Simulation summary

r²SCAN run on LiAlSi3O8 (C2) finished: ρ = 2.34 g/cm^3, atomization energy per atom = 6.19 eV per atom; vs expt.: LiAlSi3O8 (phase not stated): density = 2.41 g/cm³